Computed values

Compound & System & Method & Hydrogen–germanium bond length to the surface before the kick [Å] & q$_{Bader}$ of the kicked H (before the kick) [e] \\
\hline
HF/Ge(100) at a coverage of 3.1 HF per nm² (starting from the clean p(2×2) buckled-dimer surface) & recoil ejection of H from the surface, 1.28 nm² slab at 0 K, H launched along the outward normal from 0.12 Å below the top atom, 1 bond to substrate Ge & r²SCAN & 1.54 & -0.23 \\